HfZrO4 in Pc, Y on Hf's site next to interstitial H, polar orthorhombic phase, Hf and Zr in alternate (001) planes, charge +1, spin 1/2, about C1 symmetry, nucleus: O with 2 Zr at 2.11 to 2.16 Å, 1 O at 2.34 Å and 1 Y at 2.38 Å, with the most spin
functional: r²SCAN on HSE06 geometries
¹⁷O C_Q: -8.80 MHz
Voronoi spin population of the atom: 0.537 electrons

Ge, vacancy neighboring interstitial O (V_Ge–O_i), net spin 0 μB at charge 0 and 1 μB at charge -1
functional: HSE06
remark: such barriers missed their lab check, and real ones can be far lower
nonradiative electron capture barrier in the Marcus approximation, charge state 0 before capture: 0.28 eV
Marcus barrier height for hole trapping at the defect with charge -1: 0.11 eV

wet-etch step in which H3PO4 and H3O⁺ in water jointly break the Si-O bond of the SiO2 cluster model SiF3-OSi(OH)3, 3 further explicit waters, etchant at 1 mol/L, its parts already together, associative path
functional: PBE0-D3(BJ)/SMD//B3LYP-D4
remark: this method missed its lab check; in ωB97M-V/SMD it lies below a neighboring minimum, so is no barrier from that side; a structure keeps a stray imaginary mode; the vibrations don't confirm a saddle
TS3 free energy referenced to the free reactants (H transfer, 25 °C): 47.9 kJ/mol

amorphous indium gallium zinc oxide with an atomic ratio of In:Ga:Zn = 3:1:1, O atom (bonded to 2 In and 2 Zn; 3.68 Å from the defect) at interstitial H (charge +1; as a hydroxyl; nearest metals Zn at 2.3 Å, In at 2.6 Å, In at 2.6 Å, In at 2.6 Å and In at 3.0 Å)
functional: r²SCAN
remark: such values missed their lab check; a learned potential made the glass; the structure isn't a minimum in HSE06; includes a lasting rearrangement of the glass
electric quadrupole coupling constant C_Q of the O-17 nucleus: 2.30 MHz
η_Q: 0.78

O vacancy near the interface of a SiO2 layer on the polar faces of Al0.25Ga0.75N, 3.0 Å into the amorphous SiO2 from interface 1, the metal face, (0001), of Al0.25Ga0.75N against SiO2, total charge 0, reaction: Si-Si + a free H atom → Si• + H-Si, or a bridge of H
functional: LC-ωPBE
remark: one path at one site in one model; not checked against measurements
forward energy barrier: 0.23 eV
barrier height for the reverse reaction: 0.80 eV
energy change of the reaction (products minus reactants): -0.57 eV

m-ZrO2, F substituting for O neighboring Sc substituting for Zr (F_O–Sc_Zr), charge +1, spin 1/2, on the O site with 3 Zr at a mean 2.09 Å, about C1 symmetry, nucleus: O with 3 Zr at 2.04 to 2.22 Å, 2.69 Å from the atom with the most spin
functional: HSE06
PAW-sphere p spin population of the atom: 0.058 electrons

MoCl5* → MoCl4* + Cl* on Mo(321) precovered with 7.2 Cl/nm², 1.11 nm² cell
functional: harmonic transition-state theory on r²SCAN+rVV10//rev-vdW-DF2
remark: the same calculation in rev-vdW-DF2 missed its lab check on clean surfaces' barriers; the barrier may be too high, as the path starts above the reactants' lowest state; the layer rearranges into a higher form than its reference, and a lower one may exist; any barrier to entering the layer is left out; no saddle was found on the path
log10(reaction probability per collision from the gas) at 300 °C, site blocking by the layer ignored: 0.0

SiO2(101) (α-cristobalite, 4.9 single silanols/nm²), reaction O-ZnMe* + NH3 → O-Zn(NH2)* + CH4 (co-reactant's ligand exchange; following O-H* + ZnMe2 → O-ZnMe* + CH4; the grafted Zn is bonded to one O of the surface), 1.63 nm² cell
functional: transition-state theory on RPBE//r²SCAN+rVV10
remark: r2SCAN+rVV10 missed its lab check on barriers
log10 of the reaction rate per free site (s⁻¹) from the gas phase at 1 Torr and 100 °C: -8.0
log10 of the reaction rate per free site (s⁻¹) from the gas phase at 1 Torr and 200 °C: -5.9
log10 of the reaction rate per free site (s⁻¹) from the gas phase at 1 Torr and 300 °C: -4.6
log10 of the reaction rate per free site (s⁻¹) from the gas phase at 1 Torr and 400 °C: -3.6
log10(k/s⁻¹) from the adsorbed state at 100 °C: -1.9
log10(k/s⁻¹) from the adsorbed state at 200 °C: 1.0

bilayer of GaSe-type In2SSe (S-In-In-Se from the bottom) midway between AbbA BccB and AbbA CaaC stacking, sites lettered from the bottom, anions in capitals
functional: HSE06-D3(BJ) on r²SCAN+rVV10 geometries
remark: not checked against measurements
Δφ (electrostatic potential in vacuum, above minus below): 355.6 mV

SiCl2I2 adsorbed on the Co/Si-terminated CoSi2(110) surface
functional: detailed balance with unit sticking on r²SCAN+rVV10//rev-vdW-DF2
remark: the same calculation in rev-vdW-DF2 missed its lab check on binding energies
common logarithm of the desorption rate coefficient k_des in s⁻¹ at 200 °C: 6.6
common logarithm of the desorption rate coefficient k_des in s⁻¹ at 300 °C: 8.3
common logarithm of the desorption rate coefficient k_des in s⁻¹ at 400 °C: 9.6

six-coordinate site of α-AlF3(01-12), ligand transfer F* + BBr3 → Br* + BFBr2, which hands Br to a top Al atom (originally bonded to 6 F), 1.92 nm² cell
functional: transition-state theory on RPBE//r²SCAN+rVV10
remark: r2SCAN+rVV10 missed its lab check on barriers
log10 of the reaction rate per free site (s⁻¹) from the gas at 1 Torr and 150 °C: -8.2
log10 of the reaction rate per free site (s⁻¹) from the gas at 1 Torr and 250 °C: -6.5
log10 of the reaction rate per free site (s⁻¹) from the gas at 1 Torr and 350 °C: -5.3

(2×2) adatom and rest-atom reconstruction of bare Si(111), Al atom (in CH3AlCl; bonded to C and Cl, and to 2 Si of the surface) of reacted AlMe2Cl (split into CH3AlCl (on Si) and CH3 (on Si)), coverage 0.65 per nm²
functional: r²SCAN ΔSCF on r²SCAN+rVV10 geometries
remark: not checked against measurements; the real surface's full reconstruction is left out; other products may be lower
Al 2p3/2 XPS chemical shift vs. gas-phase Al(CH3)2Cl (its Al bonded to 2 C and Cl): -2.23 eV
aluminum 2p3/2 initial-state core-level shift relative to Al bonded to 2 C and Cl in gaseous AlMe2Cl: 0.65 eV
relaxation part of the Al 2p3/2 core-level binding-energy shift relative to Al with 2 C and Cl neighbors in isolated gas-phase (CH3)2AlCl: -2.88 eV

a-InGaZnO4, reaction Ga-O + NH3 → Ga-NH2 + H-O of one molecule with one Ga-O bond, at one 2 Å bond picked for a low transition state, with the attacked Ga bonded to 5 O, and the leaving O to 2 Ga and 2 In at angles of 93°, 100° and 121° to the bond
functional: rev-vdW-DF2 on r²SCAN+rVV10 geometries
remark: not checked against measurements; a learned potential made the glass; other bonds change too; the search is unsure in glasses with a metal
energy of the pre-reaction complex relative to the gas-phase molecule and the bare glass: -0.61 eV

regular O atom near the interface of SiO2 on Si0.5Ge0.5(001) strained to Si, 0.1 Å into the Si0.5Ge0.5 from interface 2, total charge +1, reaction: H in a bond of the channel → H on the interface's O
functional: HSE06
remark: one path at one site in one model; not checked against measurements
energy change of the reaction (products minus reactants): -0.04 eV

theta-Al2O3, interstitial Zn (Zn_i), in the lowest form on its migration path
functional: r²SCAN
remark: a rival form or path lies close; not checked against measurements
P_min (q = 0), lowest principal value of the elastic dipole tensor P_ij (P > 0 for expansion): 15.8 eV
P_2 (q = 0), elastic dipole tensor eigenvalue with P_1 ≤ P_2 ≤ P_3 (positive for expansion): 21.5 eV
elastic dipole tensor, max. principal value (q = 0, > 0 for expansion): 27.4 eV

reaction Ru(EtCp)(dmpd)* → Ru(cyclo[C(CH2CH3)CCHCHCH])(dmpd)* + H* on Ru(10-15), dmpd: 2,4-dimethylpentadienyl
functional: harmonic transition-state theory on RPBE//rev-vdW-DF2
remark: an adsorbate's ring lies on the surface, and has nearly left its metal; the barrier may be far too high, as the path may not begin at the reactant's lowest pose; no saddle, as the path falls straight to the products
log10(k_rev/s⁻¹) at 300 °C, per site at unit coverages: -0.2

bare, unpassivated (-111) surface of the monoclinic polymorph of HfO2, F atom (in C2F3O2; bonded to C; one of 3 alike) of reacted CF3COOH (split into C2F3O2 (on Hf) and H (on O)), coverage 0.76 per nm²
functional: HSE06 ΔSCF on r²SCAN+rVV10 geometries
remark: its lab check passed, but had no case like this; other products may be lower
E_B(F 1s) (adsorbate-free surface E_vac = 0, calibrated to one experimental line): 693.27 eV

first transition state in the aqueous cleavage of the W-O bond of WO2(OH)-OWO2OH (a cluster model of WO3) by two HF, 3 further explicit waters, etchant at 1 mol/L, its parts already together, a path on which the metal first binds the new group; at this point: W-F forms and H transfer
functional: ωB97M-V/SMD//B3LYP-D4
Wiberg bond order between the central W and the leaving O: 0.70
intrinsic atomic orbital (IAO) charge on the W center: 2.09 e
leaving-oxygen IAO charge: -0.80 e
WBI of the forming W–F bond: 0.04

an O vacancy with added 2 H near the interface of orthorhombic Hf0.5Zr0.5O2(100) on amorphous SiO2, 3.0 Å into the orthorhombic Hf0.5Zr0.5O2 from interface 1
functional: HSE06
remark: one site in one model; a nearby site is lower; a lower state of another sort isn't counted; the passivant doesn't stay bonded at the defect; its depth differs with its charge; not checked against measurements
binding energy (positive if bound) relative to 2 separate atoms of interstitial H 6.2 Å into the orthorhombic Hf0.5Zr0.5O2 (Fermi level at the VBM of orthorhombic Hf0.5Zr0.5O2): 0.03 eV
binding energy (positive if bound) relative to 2 separate atoms of interstitial H 6.2 Å into the orthorhombic Hf0.5Zr0.5O2 (Fermi level at mid-gap of orthorhombic Hf0.5Zr0.5O2): 0.03 eV

WAl5 in P6_322, #182, interstitial N neighboring a W vacancy (N_i–V_W)
functional: PBEsol + defect scattering theory
remark: not checked against measurements; only the initial slope, as a whole at.% may add far less
direction-averaged residual resistivity per atomic percent in the dilute limit: 111 μΩ cm per at.%

HfSiO4 in I41/amd, Si on Hf's site next to Si on Hf's site, charge +3, C1 symmetry, local vibrational mode: the 3rd highest of 4 found about its light atoms, in a phonon gap
functional: r²SCAN
remark: further local modes may be missing
mode kinetic energy fraction on the second of the defect's two Si atoms: 0.17
mode kinetic energy fraction on O at 1.68 Å from the defect Si atom (higher value of 2 such neighbors): 0.14
mode kinetic energy fraction on O at 1.60 Å from the defect Si atom (higher value of 2 such neighbors): 0.05
squared amplitude of the normalized mass-weighted eigenvector on an O atom close to the defect: 0.05
squared amplitude of the normalized mass-weighted eigenvector on a Si atom close to the defect: 0.04
fraction of the mode's kinetic energy on an O atom 1.60 Å from the defect's Si (smaller fraction of 2 such atoms): 0.03

clean β-Si3N4(10-10) surface, C atom (bonded to 3 H and C) of intact adsorbed acetic acid, coverage 0.76 per nm²
functional: PBEsol ΔSCF on r²SCAN+rVV10 geometries
remark: its lab check passed, but had no case like this; at best metastable, as a reacted form is lower; a bond of the surface opens
E_B(C 1s) (adsorbate-free surface E_vac = 0, calibrated to one experimental line): 289.95 eV

second intermediate in the aqueous cleavage of the Si-C bond of Si(OH)3-CH3 (a cluster model of a low-k organosilicate) by acid hydrolysis with H3O⁺, 1 further explicit water, etchant at 1 mol/L, dissociative path; at this point: with the bond broken and nothing in its place
functional: ωB97M-V/SMD//B3LYP-D4
Wiberg bond order between the central Si and the leaving C: 0.03
intrinsic atomic orbital (IAO) charge on the Si center: 1.97 e
leaving-carbon IAO charge: -0.67 e

ZrSiO4 in I4_1/amd, #141, La substituting for Zr neighboring interstitial H (La_Zr–H_i), charge 0, C1 symmetry, local vibrational mode: the 4th highest of 4, a bend or wag of H across its bond to O, in a phonon gap
functional: r²SCAN
remark: its lab check passed, but had no case like this
harmonic frequency: 735 cm-1
ω_harm (¹⁶O→¹⁸O, one O at 0.99 Å from defect H): 729 cm-1